Ru3AlCo3 (No. 160), uniaxially strained by -1.2% along [0001] by DFT-r2SCAN (remark: not the ground state; doubtful) -> energy relative to the unstrained cell 2.273 meV/atom, uniaxial stress, positive in tension -4.422 GPa
CoPd (Pmma), +3% biaxial strain in the (001) plane by SevenNet-l3i5 (machine-learned potential) -> energy relative to the unstrained cell 17.22 meV/atom, mean in-plane stress, positive in tension 6.606 GPa
Ga2B5N6P (No. 160), under biaxial strain of +2% in the (0001) plane by MACE-MPA-0 (machine-learned potential) -> energy relative to the unstrained cell 9.047 meV/atom, mean in-plane stress, positive in tension 8.838 GPa
W2Ru5 (R-3m), +1.2% biaxial strain in the (0001) plane by PET-OMat-S (machine-learned potential) -> energy relative to the unstrained cell 6.990 meV/atom, mean in-plane stress, positive in tension 6.224 GPa